First-principles data

crystal; case; functional; remark; local s spin magnetization inside the PAW sphere [electrons]; p-projected spin density integrated over the atomic PAW sphere [electrons]; d contribution to the atomic spin moment inside the PAW sphere [electrons]
amorphous InGaZnO4; "In atom (neighbours O at 2.06, 2.19, 2.20 and 2.20 Å; nearest metal Zn at 3.00 Å; 2.22 Å from the defect) with the most spin in its sphere at an O vacancy (charge +1; the missing O was bonded to 1 In and 3 Zn; nearest metals Zn at 1.9 Å, Zn at 2.0 Å, In at 2.2 Å, Zn at 2.4 Å and Ga at 3.4 Å)"; LAK on r2SCAN geometries; "a learned potential made the glass; it may ionize in a larger cell; this form is never the stable one in HSE06"; 0.159; 0.053; -0.002